First-principles data

compound & space group & system & theory & remark & result \\
\hline
clean Si0.75Ge0.25(001)-2×1 & - & band of the rock of SiH2 bonded to two Si (mixed with the motion of the slab's own bonds; torsion of SiH2 bonded to Si; the lower in wavenumber of 2 such; one mode per cell) at the reacting site after the step Si2H6(g) → Si2H5* + H* (at the two atoms of one dimer (bare Si and bare Si)), cell area 2.4 nm² & r²SCAN+rVV10 & the product may have lower forms; less sure, as it couples to atoms that were held & harmonic wavenumber 343 cm-1; harmonic wavenumber with D in place of H 258 cm-1 \\
MoCl$_4$ on Mo(110) with 7.1 preadsorbed NH per nm² & - & surface cell area 1.12 nm² & optB88-vdW//rev-vdW-DF2 & the same calculation in rev-vdW-DF2 missed its lab check on clean surfaces; the layer rearranges into a higher form than its reference, and a lower one may exist; it may split as it lands; the layer has a lower arrangement that the search missed; the search may have missed a lower arrangement of the layer & adsorption energy (negative if bound) -4.80 eV \\
gas-phase reaction V(NEtMe)4 → V(NHMe)(NEtMe)3 + C2H4 & - & - & transition-state theory on ωB97M(2)//PBE0-D3(BJ) & not checked against measurements & log10 of the high-pressure rate constant in s⁻¹ (200 °C) -17.1; log10 of the high-pressure rate constant in s⁻¹ (300 °C) -11.8; log10 of the high-pressure rate constant in s⁻¹ (400 °C) -8.0 \\
heavily indium-doped germanium (Fd-3m, 3.12% of sites substituted, 1.4×10²¹ cm⁻³) & - & regularly spaced neutral dopants, constrained to the pristine r2SCAN cell, no SO coupling, CBM assigned to the L point & HSE06 on r²SCAN geometries & this method missed its lab check & rise of the absorption edge 0.744 eV; optical effective mass of the holes 0.315 m_e; unscreened plasma energy 2.45 eV \\
clean TiN(100) surface & - & surface Ti atom (bonded to 5 N, and to N of the adsorbate; 0.1 Å below the adsorbate-free surface's top heavy atom) beside intact adsorbed N2, coverage 0.86 × 10¹⁴ cm⁻² & r²SCAN ΔSCF on r²SCAN+rVV10 geometries & its lab check passed, but had no case like this & core-level Ti 2p3/2 binding-energy shift (relative to the substrate's own line) -0.06 eV; initial-state part of the Ti 2p3/2 shift (relative to the substrate's own line) -0.02 eV; final-state (screening) part of the Ti 2p3/2 shift (relative to the substrate's own line) -0.04 eV \\
a single Cu adatom on Cu(110) under 1.5% of biaxial tension & - & - & transition-state theory on PBEsol with r²SCAN+rVV10's prefactor & not checked against measurements; the prefactor is assumed, and may be tenfold off & rate per path of exchange with a surface atom (25 °C) 270000 s⁻¹; rate per path of exchange with a surface atom (100 °C) 6.8e+06 s⁻¹; rate per path of exchange with a surface atom (250 °C) 2.6e+08 s⁻¹; rate per path of exchange with a surface atom (400 °C) 2e+09 s⁻¹ \\
TaCoB$_2$ & Pnma & r²SCAN geometry, b < a < c setting & PBEsol & - & product ρλ of resistivity and mean free path (constant mean free path, along a) 30.5 ×10⁻¹⁶ Ω m²; product ρλ of resistivity and mean free path (constant mean free path, along b) 25.4 ×10⁻¹⁶ Ω m²; product ρλ of resistivity and mean free path (constant mean free path, along c) 25.8 ×10⁻¹⁶ Ω m²; product ρλ of resistivity and mean free path (constant mean free path, from the conductivity's mean over directions) 27.1 ×10⁻¹⁶ Ω m² \\
crystalline silicon (Fd-3m) with 2.3×10²⁰ cm⁻³ of bismuth impurities occupying 0.463% of the lattice sites & - & periodic dopants in charge state q = 0, undoped lattice parameters from r2SCAN & r2SCAN & the same calculation in HSE06 missed its lab check & change from spin-orbit coupling in the optical effective mass (undoped host with as many electrons in rigid bands) 0.0 % \\
2H-AlN & - & La$_{Al}$ center, charge state 0, defect concentration 1×10²⁰ cm⁻³, orientational average & r²SCAN + T-matrix and Boltzmann transport & this method missed its lab check & lattice thermal conductivity at 300 K (with only the defect's mass change) 133 W/(m K); lattice thermal conductivity at 300 K (with only the defect's force-constant change) 142 W/(m K) \\
amorphous-phase SiO$_2$ & - & reaction Si-O + HBr → Si-Br + H-O of one molecule with one Si-O bond, one representative site, d(Si–O) = 1.61 Å, ∠Si–O–Si = 158°, attacked Si bound to 4 O, leaving O to 2 Si & r²SCAN+rVV10 & not checked against measurements; a learned potential made the glass & energy of the molecule beside the bond before it reacts (relative to the free gas and the empty glass) -0.33 eV \\
bare Ru(0001) & - & reaction Ru(dmbd)(CO)3 → Ru(dmbd)(CO)2* + CO* (Ru(dmbd)(CO)3 = tricarbonyl(2,3-dimethylbutadiene)ruthenium) at a full inhibitor layer of pyridine (bound by pyridine → pyridine*; 2.5 per nm²), 1.57 nm² cell & optB88-vdW//r²SCAN+rVV10 & not checked against measurements; other bonds change too; the inhibitors move aside, over an unknown barrier & reaction energy (from the separated reactants to the adsorbed products) -2.48 eV \\
N at the asymmetric 104° grain boundary (2 -3 5)/(-1 0 -1) in MnP-type NiSi & - & lowest arrangement found, 3.16 solute atoms per nm² & PBEsol + Landauer transport & the same calculation in r2SCAN missed its lab check on pure metals' clean boundaries; the solute changed the boundary's structure; a lower structure may exist; may depend on the cell's size; may not be converged & specific resistance added to the clean boundary's 0.51 fΩ m²; specific resistance 2.36 fΩ m²; mean electron reflection probability (incident from the (2 -3 5) grain) 57.3 %; mean electron reflection probability (incident from the (-1 0 -1) grain) 60.5 %; Landauer conductance per area 0.2495 ×10¹⁵ S/m² \\
gaseous GaH(OiPr) & - & name: hydrido(isopropoxo)gallium & ωB97M-V//ωB97X-D3(BJ) & - & Ga 4p share of the extra electron's orbital in the relaxed anion 44 %; Ga 4s share of the extra electron's orbital in the relaxed anion 28 %; H 1s share of the extra electron's orbital in the relaxed anion 21 %; root-mean-square radius of the extra electron's orbital in the relaxed anion 2.0 Å \\
post-reactive complex for IrF$_6$ + SiH$_2$Cl$_2$ → IrHF$_5$ + SiHCl$_2$F (ligand exchange, gas phase) & - & spin quartet & PW6B95-D3(BJ)//ωB97X-D3(BJ) & not checked against measurements; strong spin-orbit coupling is left out & enthalpy at 298 K relative to the separated reactants -162.4 kJ/mol \\
a-InGaZnO (In:Ga:Zn = 4:1:1) & - & Ga atom (neighbours O at 1.79, 1.84, 1.85 and 1.92 Å; nearest metal In at 3.00 Å), no defects, quench #2 & HSE06 ΔSCF on r²SCAN geometries & not checked against measurements; a learned potential made the glass & core-level Ga 2p binding-energy shift (relative to its element's mean in the defect-free film) -0.16 eV \\
an isolated pair of neutral O and Ca atoms & - & lowest electronic state found, head-on collision, by centre-of-mass energy & scalar-relativistic CCSD(T) & not checked against measurements & distance of closest approach (at 1 eV) 1.367 Å; distance of closest approach (at 3 eV) 1.304 Å; distance of closest approach (at 10 eV) 1.156 Å; distance of closest approach (at 30 eV) 0.960 Å; distance of closest approach (at 300 eV) 0.561 Å; distance of closest approach (at 1000 eV) 0.3547 Å \\
amorphous InGaZnO4 of low density (5.53 g/cm³) & - & O atom (neighbours Ga at 1.88 Å (which has 4 O), Ga at 1.91 Å (4 O), Zn at 2.06 Å (4 O), Zn at 2.40 Å (4 O); 2.29 Å from the defect) at an O vacancy (charge 0; the missing O was bonded to 1 In, 1 Ga and 1 Zn; nearest metals Zn at 2.2 Å, In at 2.2 Å, Ga at 2.6 Å, Zn at 3.2 Å and Zn at 3.3 Å) & HSE06 ΔSCF on r²SCAN geometries & not checked against measurements; a learned potential made the glass; it may ionize in a larger cell & core-level O 1s binding-energy shift (relative to its element's mean in the defect-free film) 1.27 eV \\
NH$_3$ adsorbed on the clean NiO(100) surface & - & adsorbed without dissociation, 0.73/nm² & r²SCAN+rVV10 & no Hubbard U & net Bader charge on the adsorbate 0.11 e; vacuum level shift on adsorption -0.60 eV; magnitude of the adsorbate's Hirshfeld spin moment 0.04 μB \\
gas-phase dissociative electron attachment e⁻ + FeCp(CO) → Fe(CO) + Cp⁻ & - & - & PBE0-D3(BJ)//ωB97X-D3(BJ) & not checked against measurements; a ground state's spin is unsure & thermochemical threshold energy at 0 K 2.20 eV \\
bare W(110) & - & Ru atom (in C5H5Ru; bonded to 5 C, and to 4 W of the surface) of the adsorbed product of the step RuCp2 → Ru(C5H5)* + C5H5*, coverage 0.88 per nm² & r²SCAN+rVV10 & the product may have lower forms & shortest bond length Ru-C 2.31 Å; longest bond length Ru-C 2.34 Å; shortest bond length Ru-W (to the surface) 2.44 Å; longest bond length Ru-W (to the surface) 2.90 Å; height above the adsorbate-free surface's top heavy atom 1.9 Å \\
wurtzite-structure AlN containing 4.17 at.% calcium and 4.17 at.% germanium relative to total cations & - & fully relaxed, single Al$_{44}$Ca$_2$Ge$_2$N$_{48}$ SQS & r2SCAN & the same calculation in HSE06 missed its lab check & computed band gap (counting any defect levels) 3.92 eV \\
Ti$_2$CS MAX phase & - & r2SCAN-optimized geometry & r2SCAN & - & product ρλ of resistivity and mean free path (constant mean free path, along a) 26.2 ×10⁻¹⁶ Ω m²; product ρλ of resistivity and mean free path (constant mean free path, along c) 35.7 ×10⁻¹⁶ Ω m²; product ρλ of resistivity and mean free path (constant mean free path, from the conductivity's mean over directions) 28.7 ×10⁻¹⁶ Ω m² \\
otherwise clean GaAs(001)-β2(2×4) & - & reaction H2(g) + Cl* → H* + HCl(g) (exchange with a surface group; the molecule's H atom bonds to the surface group's Cl atom, and the rest of the molecule stays on the surface) at a surface Ga atom at the trench's edge, a neighbouring As bears H, 2.55 nm² cell & HSE06-D3(BJ)//r²SCAN+rVV10 & not checked against measurements & activation barrier (from the adsorbed state) 1.52 eV; transition-state energy (relative to the separated reactants) 1.38 eV; reverse barrier (from the adsorbed products) 0.86 eV; overall barrier (largest rise from any state to a later one, desorption included) 1.52 eV \\
a-InGaZnO (In:Ga:Zn = 1:2:1) & - & O atom (bonded to 2 Ga and 1 Zn; to 1 In, 2 Ga and 1 Zn without the defect; 3.71 Å from the defect) at interstitial H (charge -1; as a hydroxyl; nearest metals Ga at 2.3 Å, Zn at 2.3 Å, In at 2.6 Å, Ga at 2.8 Å and Ga at 3.0 Å) & r2SCAN & such values missed their lab check; a learned potential made the glass; it may ionize in a larger cell; metals trap two of the electrons, and in HSE06 such forms are almost never as stable as charge +1 & quadrupole coupling C_Q of ¹⁷O -3.94 MHz; field-gradient asymmetry η 0.75 \\